Computed values

Within rev-vdW-DF2//r²SCAN+rVV10, the etch step SF6(g) → F (on 1 Ti) + SF5 (on 1 O) (SF6 breaking its S-F bond) on TiO$_{2}$ (rutile, P4₂/mnm, clean (110) surface) (1.15 nm² cell) (remark: not checked against measurements; sensitive to the slab's thickness) is found to have a reactant adsorption energy before reaction (negative means binding) of -0.31 eV and a product energy with respect to the separated reactants of -1.39 eV. The etch step (*Ge)GeF3 → *GeF + GeF2(g) (GeF2 leaving; once the site has reacted with 2 F2) on Si0.5Ge0.5(100)-(2×1), with one F on each dimer atom (1.22 nm² cell) was studied in ωB97M-V//r²SCAN+rVV10 (remark: r2SCAN+rVV10 missed its lab check on barriers; one random arrangement of the alloy; other bonds change too), where its ΔE‡ equals 1.30 eV, its energy barrier of the back reaction from an intermediate equals 1.12 eV and its overall barrier height with desorption, max(E$_{j}$ − E$_{i}$) for state j after state i equals 1.35 eV. Within HSE06-D3(BJ) on r²SCAN+rVV10 geometries, one silicon atom on suspended defect-free monolayer 1H-WS$_{2}$ (where it lands) is found to have a M$_{tot}$ (spin) of 2 μ_B and a calculated gap between the highest occupied and lowest unoccupied states at Γ for a sheet supercell of 81 atoms of 1.32 eV. the reaction AlH3(N(CH3)3)* → AlH3* + N(CH3)3* on Al/Sc-terminated Al3Sc(111) precovered with 2.5 Me-amd per nm² (2.03 nm² cell, Me-amd: N,N'-dimethylacetamidinate) was studied in r²SCAN+rVV10//rev-vdW-DF2 (remark: the same calculation in rev-vdW-DF2 missed its lab check on clean surfaces' barriers; the layer rearranges into a higher form than its reference, and a lower one may exist; it may split as it lands; only an estimate, as no saddle converged), where its E$_{TS}$ − E$_{IS}$, with the adsorbed reactant as initial state equals 0.59 eV. the [Ti(C$_{5}$H$_{7}$O$_{2}$)(H$_{2}$O)$_{4}$]²⁺ complex in water (octahedral, doublet, ligand bound by 2 carbonyl O; ligand, in any protonation state: acetylacetonate) was studied in B3LYP-D4/C-PCM with no outer waters, where its highest vibrational wavenumber in the harmonic approximation equals 3817 1/cm. an O vacancy with added F near the interface of amorphous Al2O3 on β-Ga2O3(-201) (1.0 Å into the amorphous Al2O3 from interface 2) was studied in HSE06 (remark: one site in one model), where its net spin moment, q = +1 equals 0.00 μ_B, its nearest-neighbour distance of the F atom (F–Al), q = +1 equals 1.831 Å and its atomic charge of F in the intrinsic atomic orbital basis, charge state +1 equals -0.50 e. (Be, Si) co-doped layered hexagonal GaN with 4.17% Be and 4.17% Si on the cation sites, layers held flat (stress-free, one quasi-random Ga44Be2Si2N48 cell) was studied in HSE06 on r²SCAN+rVV10 geometries (remark: this method missed its lab check), where its calculated band-gap energy (counting any defect levels) equals 2.83 eV. The reaction O-H* + WF6 → O-WF5* + HF (first ligand exchange) on hydroxylated α-Al$_{2}$O$_{3}$(0001) slab carrying 5.1 terminal OH and 5.1 bridging OH groups per square nanometre (1.37 nm² cell) was studied in r²SCAN+rVV10, where its change in zero-point energy from the adsorbed initial state to the transition state equals -0.11 eV, its zero-point correction to E$_{TS}$ − E(separated reactants) equals -0.04 eV, its zero-point energy correction to the adsorption energy before reaction equals 0.07 eV and its ZPE(separated products) − ZPE(separated reactants) equals -0.06 eV. Within LAK on r²SCAN geometries, an O atom (bonded to 2 In and 1 Ga; 3.23 Å from the defect) at an O vacancy (charge +2; the missing O was bonded to 4 In; nearest metals In at 2.2 Å, In at 2.4 Å, In at 2.6 Å, In at 2.7 Å and In at 3.5 Å) in amorphous ternary oxide containing indium and gallium in a mole ratio of 2 to 1 (remark: such values missed their lab check; a learned potential made the glass) is found to have a ¹⁷O quadrupolar coupling constant C_Q of 3.39 MHz. Within TASK, near-interface O vacancy in Al$_{2}$O$_{3}$/Ge(001) (0.6 Å into the amorphous Al2O3 from interface 2, the lower (001) face of Ge against Al2O3, at a site bonded to 1 Al + 2 Ge) (remark: one site in one model; one charge is only metastable; the same calculation in HSE06 missed its lab check) is found to have a 0/-1 trap level above the germanium valence band edge of 1.56 eV. Within PBEsol on HSE06 geometries, a Ca–vacancy defect pair (Ca$_\text{Zr}$–V$_\text{O}$) in monoclinic zirconium(IV) oxide (charge +1, spin 1/2, on the O site with 3 Zr at a mean 2.09 Å, about C1 symmetry, nucleus: O with 3 Zr at 2.05 to 2.22 Å, 2.53 Å from the atom with the most spin) (remark: this charge is never the stable one) is found to have a Fermi contact hyperfine coupling a$_{iso}$ of ¹⁷O of -12.3 MHz, an axial component of the ¹⁷O hyperfine tensor, (A∥ − A$_{iso}$)/2 of -21.4 MHz, a ¹⁷O quadrupolar coupling constant C$_{Q}$ of -2.28 MHz and a Voronoi atomic spin population ρ of 0.138 electrons. Within r2SCAN, Tl-doped InGaZnO$_{4}$ (R3m, 6.25% of Zn sites, 7.7×10²⁰ cm⁻³) (crystal with Ga and Zn in separate layers, periodic array of neutral dopants, at the undoped r2SCAN lattice, no spin-orbit coupling) (remark: not checked against measurements) is found to have a VBM energy of the doped crystal relative to the pristine VBM, after alignment at the host cores of -0.051 eV, a spectral weight P$_{Km}$(k) of the valence band edge state of 94 %, a thallium character of the valence band edge of 0.3 %, a CBM shift upon doping, with host-core alignment of -0.181 eV, a retained spectral weight at the conduction band minimum (CBM) of 93 % and a Tl-projected weight of the conduction-band edge of 6.9 %. The reaction Ta-O-H* + LaCp3 → Ta-O-La(C5H5)2* + CpH (next cycle's ligand exchange; following O-H* + TaCl5 → O-TaCl4* + HCl and then O-TaCl4* + H2O → O-TaCl3(OH)* + HCl and then O-TaCl3(OH)* + H2O → O-TaCl2(OH)2* + HCl and then O-TaCl2(OH)2* + H2O → O-TaCl(OH)3* + HCl and then O-TaCl(OH)3* + H2O → O-Ta(OH)4* + HCl; the grafted Ta is bonded to one O and one OH of the surface) on α-cristobalite SiO$_{2}$(101) surface with 4.9 single silanol groups/nm² (1.63 nm² cell) was studied in HSE06-D3(BJ)//r²SCAN+rVV10 (remark: r2SCAN+rVV10 missed its lab check on barriers), where its E$_{act}$ (adsorbed reactants → TS) equals 0.36 eV, its barrier height measured from the separated reactants equals -1.26 eV, its reverse activation barrier E$_{a}$,r with respect to the adsorbed products equals 0.43 eV and its overall kinetic barrier (largest E$_{later}$ − E$_{earlier}$ over all pairs of states, counting desorption) equals 0.76 eV. An Al–O defect pair (Al$_\text{Si}$–O$_\text{i}$) in Si (elemental silicon) (net spin 1 μB at charge 0 and 0 μB at charge -1) was studied in HSE06 (remark: one charge is never the lowest (negative U); from an extrapolated curve; such barriers missed their lab check, and real ones can be far lower), where its E$_{b}$,n (classical, CC diagram, q = 0 before capture) equals 0.45 eV, its ΔE$_{b}$ for e⁻ capture (Marcus), initial charge state 0 equals 0.59 eV, its classical hole-capture energy barrier from the crossing of the configuration-coordinate curves, initial charge -1 equals 0.00 eV and its Marcus barrier for valence-band hole capture by the -1 charge state equals 0.00 eV. Within r2SCAN, C interstitial near the amorphous HfO$_{2}$/amorphous InGaZn$_{4}$O$_{7}$ interface (6.0 Å into the amorphous InGaZn4O7 from interface 2, bonded to 3 O at charge +4, Fermi level at the VBM of amorphous InGaZn4O7, against graphite) (remark: one site in one model; includes a wider rearrangement of the stack; not converged with the cell's size; not checked against measurements) is found to have an E$_{f}$ (q = +4) of -5.18 eV. gaseous HfCp(NMe2) (name: (cyclopentadienyl)(dimethylamido)hafnium) was studied in binary-encounter-Bethe (BEB) theory on G0W0 levels//ωB97X-D3(BJ) (remark: not checked against measurements; spin-contaminated), where its total electron-impact ionization cross section at 8 eV equals 1.25 Å², its total electron-impact ionization cross section at 10 eV equals 2.92 Å², its total electron-impact ionization cross section at 12 eV equals 4.85 Å², its total electron-impact ionization cross section at 15 eV equals 7.99 Å², its total electron-impact ionization cross section at 20 eV equals 13.7 Å² and its total electron-impact ionization cross section at 30 eV equals 21.4 Å². Y on Zr's site next to Y on Zr's site in ZrSiO4 (space group I41/amd) (in its lowest form at each charge) was studied in HSEsol (remark: the pair may not be bound; not checked against measurements), where its (-/2-) level relative to the valence band maximum equals 0.71 eV, its pressure dependence of the (-1/-2) level above E$_{V}$, d(E$_{T}$ − E$_{V}$)/dP equals 2 meV/GPa and its rate of change with pressure of E$_{C}$ − E$_{T}$ for the (-1/-2) level equals 23 meV/GPa. a wurtzite Al$_{0.67}$Sc$_{0.33}$N(0001) film sandwiched between two Pt(111) electrodes under short-circuit boundary conditions (8 cation planes thick, ordered alloy with zigzag chains of the rarer cation, fcc Pt strained to fit the film, single domain, with 1/3 O added for each outermost cation at its top interface, polarized toward the top interface, at the interface that the polarization points toward) was studied in r²SCAN+rVV10 (remark: not checked against measurements; an interface reacted), where its number of contacts from film N to electrode Pt, normalized by interface area equals 10.9 per nm², its smallest interatomic separation between film-side N and electrode-side Pt equals 1.98 Å, its avg. contact length, film N to electrode Pt equals 1.99 Å, its number of contacts from film Al to electrode Pt, normalized by interface area equals 3.6 per nm², its smallest interatomic separation between film-side Al and electrode-side Pt equals 2.45 Å and its avg. contact length, film Al to electrode Pt equals 2.45 Å. The reaction Ga* + CO(g) → Ga(CO)* at a top Ga atom (originally bonded to 5 F) on GaF3(01-12) at its fivefold site (2.01 nm² cell) was studied in RPBE//r²SCAN+rVV10 (remark: not checked against measurements), where its reaction energy ΔE for taking up the ligand equals -0.33 eV. aqueous-phase scission of the tin–oxygen bond in Sn(OH)$_{3}$-OSn(OH)$_{3}$ (a molecular model for SnO$_{2}$) by the HF$_{2}$⁻ ion (6 further explicit waters, etchant at 1 mol/L, a path on which the metal first binds the new group) was studied in ωB97M-V/SMD//B3LYP-D4 (remark: this method missed its lab check; includes the metal's uptake of water; the metal may hold too few waters; forms with a further bridge, which can be much lower, were left out), where its free energy of the pre-reaction complex with respect to the isolated reactants at 25 °C equals -120.5 kJ/mol, its first transition-state free energy with respect to infinitely separated reactants (tin–fluorine bond formation and hydrogen transfer, 25 °C) equals -72.1 kJ/mol, its free energy of intermediate 1 (bond not yet cleaved, new ligand other than water bound to the metal) at 25 °C with respect to the separated reactants equals -137.4 kJ/mol, its Gibbs free energy of TS2 (Sn–F bond formation) relative to the separated reactants at 25 °C equals -96.1 kJ/mol, its free energy of intermediate 2, with the bond unbroken and a new non-aqua ligand on the metal centre, relative to the isolated reactants at 25 °C equals -164.4 kJ/mol and its relative Gibbs energy of the third transition state (hydrogen transfer, 25 °C, separated reactants = 0) equals -104.3 kJ/mol. CaTiO$_{3}$ (perovskite, 8 f.u. cell, 2 Sr in place of Ca, 2 Hf in place of Ti) (one quasi-random cell, stress-free, space group Cc) was studied in r²SCAN+rVV10 (remark: not checked against measurements), where its O character of the VBM equals 0.95, its titanium character of the conduction-band-edge states equals 0.86, its oxygen character of the conduction-band-edge states equals 0.06 and its hafnium character of the conduction-band-edge states equals 0.05. Within r²SCAN molecular dynamics, the recoil ejection of Hf from the surface of hydroxylated monoclinic HfO$_{2}$($\bar{1}$11) surface (terminal OH 2.3 nm⁻², bridging OH 2.3 nm⁻²) after OH-to-F substitution of 4.6 nm⁻² (kick along the outward normal to the Hf atom, which has 5 Hf-O and 2 Hf-F bonds to the surface and lies 1.19 Å below the highest atom, 1.31 nm² cell at 0 K, one trajectory after a recoil of 22.85 eV, the departing fragment being the kicked atoms with any ligands that hung on them, less any that have broken away) is found to have an E$_{kin}$,n of the outgoing fragment at 134.2 fs of 1.36 eV, an E$_{kin}$,n of the outgoing fragment at 172.46 fs of 2.27 eV, an E$_{kin}$,n of the outgoing fragment at 203.73 fs of 1.76 eV and an E$_{kin}$,n of the outgoing fragment at 240.24 fs of 0.83 eV. Within HSE06, an Al–Mg defect pair (Al$_\text{Ga}$–Mg$_\text{Ga}$) in β-gallium sesquioxide (charge +1, spin 1, on the Ga site with 6 O at a mean 2.00 Å and the Ga site with 6 O at a mean 2.00 Å, about C1 symmetry, nucleus: Al with 6 O at 1.88 to 2.00 Å, part of the defect, 4.9 Å from the atom with the most spin) (remark: the isotropic part lacks core polarization) is found to have a ²⁷Al isotropic hyperfine coupling constant of -7.95 MHz and a ²⁷Al anisotropic hyperfine constant b (A∥ = a + 2b) of 0.58 MHz. Within r2SCAN, V_O near the SiO$_{2}$/Al$_{0.25}$Ga$_{0.75}$N interface on the polar faces of Al$_{0.25}$Ga$_{0.75}$N (2.7 Å into the amorphous SiO2 from interface 2, the N face, (000-1), of Al0.25Ga0.75N against SiO2, at a site bonded to 2 Si, Fermi level at the VBM of Al0.25Ga0.75N, against O2 molecules) (remark: one site in one model; includes a wider rearrangement of the stack; not converged with the cell's size; not checked against measurements) is found to have an E$_{f}$ (q = +2) of 0.15 eV.